Formula; System; Method; Remark; Result
Si3N4(0001) (β phase, NH2: 6.0 nm⁻², NH: 6.0 nm⁻²); "surface N atom (bonded to 2 H and Si, and to Hf of the adsorbate; 0.1 Å above the adsorbate-free surface's top heavy atom) beside the adsorbed product of the step N-Hf(NH2)(NEtMe)2* + NH3 → N-Hf(NH2)2(NEtMe)* + HNEtMe (earlier: Hf(NEtMe)4 binds at N-H and loses NEtMe as HNEtMe, then NH3 replaces the grafted group's NEtMe with NH2, releasing HNEtMe), θ = 0.67 nm⁻²"; r²SCAN on r²SCAN+rVV10 geometries; the product may have lower forms; "ground-state QTAIM charge of N -1.61 e; Bader charge of N with the core hole (hole charge included) -1.43 e"
2H-AlN; (Ga(Al)–H(i)) defect complex, net charge +1 e; r2SCAN meta-GGA; -; "Bader atomic charge at a single N site (distance to defect centre: 1.0 Å) -1.78 e; ⟨q_Bader⟩ over 2 N atoms at 2.4 Å from the defect centre -2.20 e; ⟨q_Bader⟩ over 2 Al atoms at 2.5 Å from the defect centre 2.42 e; Bader atomic charge at a single N site (distance to defect centre: 2.7 Å) -2.40 e; Bader atomic charge at a single N site (distance to defect centre: 2.8 Å) -2.21 e; Bader atomic charge at a single Al site (distance to defect centre: 2.8 Å) 2.40 e"
wurtzite GaN; Sb(Ga) center, net charge 0 e; r2SCAN meta-GGA; -; "⟨q_Bader⟩ over 3 N atoms at 2.1 Å from the defect centre -1.60 e; Bader atomic charge at a single N site (distance to defect centre: 2.7 Å) -1.63 e; ⟨q_Bader⟩ over 9 Ga atoms at 3.2 Å from the defect centre 1.61 e; ⟨q_Bader⟩ over 2 Ga atoms at 3.4 Å from the defect centre 1.62 e; Bader atomic charge at a single Ga site (distance to defect centre: 4.9 Å) 1.67 e; ⟨q_Bader⟩ over 3 N atoms at 5.0 Å from the defect centre -1.62 e"
α-cristobalite SiO2(101) with 4.9 single silanols per nm²; "N atom (bonded to 2 C and Ga; accepting an H bond from O; one of 2 alike) of intact adsorbed Ga(NMe2)3, coverage 0.61 per nm²"; r²SCAN on r²SCAN+rVV10 geometries; at best metastable, as a reacted form is lower; "ground-state QTAIM charge of N -1.27 e; Bader charge of N with the core hole (hole charge included) -1.19 e; core-hole-induced increase in the adsorbate's Bader electron count (overestimates CT) 0.13"